DFT results

At the B3LYP-D4/C-PCM with 12 explicit outer waters level, [Ce(C2H6O7P2)(OH)(H2O)5]+ in water (dodecahedral, singlet, ligand bound by 2 phosphoryl O, protonated at alcohol O and phosphoryl O ×2; ligand, in any protonation state: 1-hydroxyethane-1,1-diphosphonate) shows an avg. d(Ce–O_phosphoryl) of 2.360 Å, a mean Ce–O(hydroxo) distance of 2.077 Å, an average Ce–O_w bond distance of 2.511 Å, a number of solute–outer water hydrogen bonds with the solute as donor of 11 and a total number of HBs accepted from the outer solvating waters of 6.